Simulation summary

RbCuThS3 (space group Cmcm)
functional: r2SCAN+rVV10
average on-site force constant of Rb: 32 N/m
average on-site force constant of Cu: 61 N/m
average on-site force constant of Th: 204 N/m
average on-site force constant of S: 109 N/m

double perovskite Sr2NdBiO6
functional: DFT-r2SCAN
average on-site force constant of Sr: 103 N/m
average on-site force constant of Nd: 228 N/m
average on-site force constant of Bi: 469 N/m
average on-site force constant of O: 144 N/m

CoAuO2 (space group P63/mmc)
functional: r2SCAN+U
average on-site force constant of Co: 483 N/m
average on-site force constant of Au: 204 N/m
average on-site force constant of O: 286 N/m

TcC3O3Cl (space group I-43m)
functional: r2SCAN+rVV10
average on-site force constant of Tc: 592 N/m
average on-site force constant of C: 738 N/m
average on-site force constant of O: 590 N/m
average on-site force constant of Cl: 101 N/m

AgAsO4 (space group C2/c)
functional: DFT-r2SCAN
average on-site force constant of Ag: 403 N/m
average on-site force constant of As: 687 N/m
average on-site force constant of O: 265 N/m

Ca2H3Br (space group P-3m1)
functional: DFT-r2SCAN
average on-site force constant of Ca: 91 N/m
average on-site force constant of H: 49 N/m
average on-site force constant of Br: 50 N/m

LaRhIn5 (space group P4/mmm)
functional: DFT-r2SCAN
average on-site force constant of La: 126 N/m
average on-site force constant of Rh: 122 N/m
average on-site force constant of In: 81 N/m

MgGaF5 (space group P212121)
functional: DFT-r2SCAN
average on-site force constant of Mg: 184 N/m
average on-site force constant of Ga: 376 N/m
average on-site force constant of F: 146 N/m

TaF5 (tantalum pentafluoride) (space group Pnma)
functional: r2SCAN+rVV10
average on-site force constant of Ta: 782 N/m
average on-site force constant of F: 182 N/m

CdZnSe2 (space group R3m)
functional: r2SCAN+rVV10
average on-site force constant of Cd: 103 N/m
average on-site force constant of Zn: 86 N/m
average on-site force constant of Se: 129 N/m

Nb3Te (space group Pm-3n)
functional: DFT-r2SCAN
average on-site force constant of Nb: 183 N/m
average on-site force constant of Te: 175 N/m

Cs2Y2PaSe6 (space group C2/m)
functional: r2SCAN+rVV10
average on-site force constant of Cs: 29 N/m
average on-site force constant of Y: 121 N/m
average on-site force constant of Pa: 184 N/m
average on-site force constant of Se: 88 N/m

orthorhombic copper germanium selenide (space group Imm2)
functional: DFT-r2SCAN
average on-site force constant of Cu: 69 N/m
average on-site force constant of Ge: 161 N/m
average on-site force constant of Se: 131 N/m

KNaNbOF5 (space group Pna21)
functional: DFT-r2SCAN
average on-site force constant of K: 40 N/m
average on-site force constant of Na: 63 N/m
average on-site force constant of Nb: 687 N/m
average on-site force constant of O: 270 N/m
average on-site force constant of F: 122 N/m

Sr2FeNbO6 (space group P21/c)
functional: r2SCAN+U
average on-site force constant of Sr: 100 N/m
average on-site force constant of Fe: 235 N/m
average on-site force constant of Nb: 463 N/m
average on-site force constant of O: 179 N/m

Rb2Ti(IO3)6 (space group R-3)
functional: DFT-r2SCAN
average on-site force constant of Rb: 37 N/m
average on-site force constant of Ti: 311 N/m
average on-site force constant of I: 583 N/m
average on-site force constant of O: 211 N/m

Zr2Zn (space group I4/mmm)
functional: DFT-r2SCAN
average on-site force constant of Zr: 118 N/m
average on-site force constant of Zn: 71 N/m

pyrite-type palladium(II) fluoride
functional: DFT-r2SCAN
average on-site force constant of Pd: 214 N/m
average on-site force constant of F: 102 N/m

MnCoGe (space group P3m1)
functional: DFT-r2SCAN
average on-site force constant of Mn: 119 N/m
average on-site force constant of Co: 136 N/m
average on-site force constant of Ge: 164 N/m

CaNi2TeO6 (space group R3)
functional: r2SCAN+U
average on-site force constant of Ca: 161 N/m
average on-site force constant of Ni: 186 N/m
average on-site force constant of Te: 708 N/m
average on-site force constant of O: 222 N/m

HoFeO3 (space group Pnma)
functional: r2SCAN+U
average on-site force constant of Ho: 226 N/m
average on-site force constant of Fe: 258 N/m
average on-site force constant of O: 184 N/m

Ti3InN (space group Pm-3m)
functional: DFT-r2SCAN
average on-site force constant of Ti: 162 N/m
average on-site force constant of In: 141 N/m
average on-site force constant of N: 217 N/m

Ag2ZnSnTe4 (space group I-42m)
functional: r2SCAN+rVV10
average on-site force constant of Ag: 57 N/m
average on-site force constant of Zn: 74 N/m
average on-site force constant of Sn: 138 N/m
average on-site force constant of Te: 109 N/m

MgZnTe2 (space group I-42d)
functional: r2SCAN+rVV10
average on-site force constant of Mg: 83 N/m
average on-site force constant of Zn: 83 N/m
average on-site force constant of Te: 109 N/m

pyrite-type manganese ditelluride
functional: r2SCAN+rVV10
average on-site force constant of Mn: 61 N/m
average on-site force constant of Te: 92 N/m

Ba3Pt2ZrO9 (space group P63/mmc)
functional: DFT-r2SCAN
average on-site force constant of Ba: 82 N/m
average on-site force constant of Pt: 679 N/m
average on-site force constant of Zr: 369 N/m
average on-site force constant of O: 195 N/m

KMn(CN)3 (space group P21/c)
functional: DFT-r2SCAN
average on-site force constant of K: 22 N/m
average on-site force constant of Mn: 310 N/m
average on-site force constant of C: 658 N/m
average on-site force constant of N: 589 N/m

CuMn2InSe4 (space group I-42m)
functional: r2SCAN+rVV10
average on-site force constant of Cu: 62 N/m
average on-site force constant of Mn: 106 N/m
average on-site force constant of In: 137 N/m
average on-site force constant of Se: 128 N/m

rhombohedral nickel carbide
functional: DFT-r2SCAN
average on-site force constant of Ni: 172 N/m
average on-site force constant of C: 273 N/m

Mg2InMoO6 (space group P1)
functional: r2SCAN+U
average on-site force constant of Mg: 166 N/m
average on-site force constant of In: 271 N/m
average on-site force constant of Mo: 515 N/m
average on-site force constant of O: 207 N/m

Cs3Ba2USe6 (space group C2/m)
functional: r2SCAN+rVV10
average on-site force constant of Cs: 29 N/m
average on-site force constant of Ba: 72 N/m
average on-site force constant of U: 217 N/m
average on-site force constant of Se: 70 N/m

La2YScSe6 (space group P21/c)
functional: r2SCAN+rVV10
average on-site force constant of La: 96 N/m
average on-site force constant of Y: 139 N/m
average on-site force constant of Sc: 121 N/m
average on-site force constant of Se: 94 N/m